Calculated properties

Calculations on a Ge atom occupying a Zn lattice site (Ge_Zn) in cubic zinc telluride (charge state 0, defect concentration 1×10²⁰ cm⁻³, T = 300 K, within the RTA) with PBEsol (partly with r²SCAN force constants) + T-matrix and Boltzmann transport (remark: the same calculation in r2SCAN missed its lab check; from a small supercell, whose images affect the defect strongly) yield a frequency below which phonons carry 50% of the heat of 1.4 THz and a phonon mean free path Λ corresponding to a normalized cumulative thermal conductivity of 50% of 54 nm.
Calculations on a Cr atom occupying a Ga lattice site (Cr_Ga) in zinc-blende gallium monoarsenide (neutral defect with 3 unpaired electrons, concentration 1 × 10²⁰ cm⁻³, T = 300 K, RTA) with r²SCAN + T-matrix and Boltzmann transport (remark: this method missed its lab check; leaves out scattering by the defect's spin or reorientation; rough, as its electronic state depends on the k-points) yield a frequency below which phonons carry 50% of the heat of 2.6 THz and a phonon mean free path Λ corresponding to a normalized cumulative thermal conductivity of 50% of 43 nm.
Calculations on a Zr atom occupying an In lattice site (Zr_In) in hexagonal indium mononitride (+1 charge state, 1 × 10²⁰ defects per cm³, at 300 K within the relaxation time approximation, excluding scattering by free carriers) with PBEsol (partly with r²SCAN force constants) + T-matrix and Boltzmann transport (remark: the same calculation in r2SCAN missed its lab check on dopants that give free carriers; the defect's scattering is probably a little low; the host's gap nearly or wholly closes in this functional) yield a frequency below which phonons carry 50% of the heat of 1.9 THz and a phonon mean free path Λ corresponding to a normalized cumulative thermal conductivity of 50% of 290 nm.
Calculations on a K substitutional on Zn in ZnO (charge -1, no free-carrier scattering, 1e20 defects/cm³, 300 K, relaxation-time approximation) with r²SCAN + T-matrix and Boltzmann transport (remark: this method missed its lab check on dopants that give free carriers; the defect's scattering is probably a little low) yield a frequency below which phonons carry 50% of the heat of 2.2 THz and a phonon mean free path Λ corresponding to a normalized cumulative thermal conductivity of 50% of 63 nm.
Calculations on a Zn interstitial defect (Zn_i) in wurtzite gallium mononitride (space group P6_3mc) (charge state 0, defect concentration 1×10²⁰ cm⁻³, T = 300 K, within the RTA) with PBEsol (partly with r²SCAN force constants) + T-matrix and Boltzmann transport (remark: the same calculation in r2SCAN missed its lab check) yield a frequency below which phonons carry 50% of the heat of 1.8 THz and a phonon mean free path Λ corresponding to a normalized cumulative thermal conductivity of 50% of 1000 nm.